Computed values

Crystal; Symmetry; System; Theory; Remark; Surface formation energy [J m-2]
(0001)-oriented ilmenite-type LiNbO3 surface; -; t_film = 18.9 Å; r2SCAN+rVV10; -; 0.5
(001)-oriented orthorhombic V2Cl surface; C222; t_film = 23.0 Å; r2SCAN+rVV10; doubtful: it includes the strain energy of another functional's geometry; 4.5